Computed values

Within DFT-PBEsol, a (010)-oriented surface of Ti2NbMo3 (Amm2) (8.7 Å thin film) is found to have a density of states within about 0.2 eV of the Fermi level of 1.271 states/eV per atom.
O incorporated on the F sublattice in HfTiF6 (Fm-3m) (1 out of 24) was studied in DFT-r2SCAN, where its lattice constant a equals 8.148 Å, its mean distance from the doped site to its 2 nearest neighbours equals 1.903 Å and its change in volume per atom equals -1.190 %.